crystal  case  functional  remark  result
T-phase (P42/nmc) HfO2 (100) film with 8 layers of metal ions and vacuum on both sides  3.6 × 3.6 × 5.2 Å cell setting, surface peroxide formed by adding 3 O per face per 37 Å² cell  r2SCAN+rVV10  not checked against measurements; it may have no barrier to the lower form; only metastable  layer-averaged cation Bader charge (cation layer 7, numbered from the side with the higher vacuum level) 2.65 e; layer-averaged cation Bader charge (cation layer 8, numbered from the side with the higher vacuum level) 2.62 e
freestanding Hf0.5Zr0.5O2 membrane with (011) faces and 7 cation layers, derived from the polar oIII polymorph (Pca2_1)  P ∥ c, alternating Hf/Zr planes, unpassivated  r2SCAN+rVV10  not checked against measurements; it may have no barrier to the lower form; only metastable  average net cation charge from Bader analysis in cation layer 7, counted from the face with positive bound charge 2.61 e
a free-standing (100) film of 7 cation layers cut from antipolar orthorhombic (Pbca) ZrO2  indexed on a 10.1 × 5.3 × 5.1 Å cell, bare  r2SCAN+rVV10  not checked against measurements  layer-averaged cation Bader charge (cation layer 7, numbered from the side with the higher vacuum level) 2.58 e